DFT results

When Pd3Au3Ga2 (P-62m) is calculated with r2SCAN, the G-modulus is 30.4 GPa, the elastic modulus is 85.7 GPa, the Poisson ratio is 0.41, the mass per unit volume is 13.8 g/cm^3, the bulk modulus B is 152 GPa and the A^U is 1.1. When recoil-free γ-ray resonance absorption by gadolinium-155 in trigonal GdCoTeO6 (P-31c) is calculated with r2SCAN, the gadolinium isomer shift δ_IS (rel. to source in SmPd3 matrix) is 0.54 mm/s, the Gd Mössbauer quadrupole coupling constant e²qQ is -5.85 mm/s, the electric field gradient (EFG) V_zz at gadolinium nuclei is -13.3 ×10²¹ V/m² and the EFG asymmetry parameter η at the Gd site is 0.00. When monoclinic CaRuSi2 (P21/m) is calculated with r2SCAN, the imaginary part of the interband dielectric function at 0.5 eV is 38, the imaginary part of the interband dielectric function at 0.75 eV is 26, the imaginary part of the interband dielectric function at 1 eV is 18, the imaginary part of the interband dielectric function at 1.25 eV is 14, the imaginary part of the interband dielectric function at 1.5 eV is 12 and the imaginary part of the interband dielectric function at 2 eV is 12. When rhombohedral Ag2PbMgCl6 (R3) is calculated with r2SCAN+rVV10, the m_e* is 1.20 m_e. When tetragonal Ca2RhGa7 (P-4m2) is calculated with r2SCAN, the imaginary part of the interband dielectric function at 3 eV is 14 and the imaginary part of the interband dielectric function at 5 eV is 6.9. We ran r2SCAN on trigonal BaSrAl2Ge2 (P-3m1) and found that its shortest Al–Ge bond length is 2.49 Å, its shortest Sr–Ge bond length is 3.39 Å and its shortest Ba–Al bond length is 3.55 Å. We ran r2SCAN on monoclinic Cu2Au8Ga (C2/m) and found that its total DOS at the Fermi energy calculated with SOC is 0.27 per eV per atom. When Ti4Co5Ni (P4/mmm) is calculated with r2SCAN, the imaginary part of the interband dielectric function at 0.5 eV is 61, the imaginary part of the interband dielectric function at 0.75 eV is 40, the imaginary part of the interband dielectric function at 1 eV is 20, the imaginary part of the interband dielectric function at 1.25 eV is 18, the imaginary part of the interband dielectric function at 1.5 eV is 21 and the imaginary part of the interband dielectric function at 2 eV is 23.